compound  space group  case  theory  remark  A(¹¹⁵In) principal value (smallest in magnitude) [MHz]  indium-115 hyperfine tensor eigenvalue with the second-largest absolute value [MHz]  largest-magnitude principal component of the indium-115 hyperfine interaction [MHz]
bixbyite In2O3  Ia-3  point defect Tc_{In}, charge +2, spin 1, on the In site with 6 O at a mean 2.19 Å, about C2 symmetry, nucleus: In with 6 O at 2.12 to 2.36 Å, 3.87 Å from the atom with the most spin, mean of 2 alike  HSE  the isotropic part lacks core polarization  9.05  9.10  12.0
cubic InP  F-43m  V_{In}–P_{In} complex, charge 0, spin 1/2, about Cs symmetry, nucleus: In with 4 P at 2.51 to 2.73 Å, 6.27 Å from the atom with the most spin, mean of 2 alike  HSE  a lower, rearranged state exists; the isotropic part lacks core polarization  47.2  47.8  58.0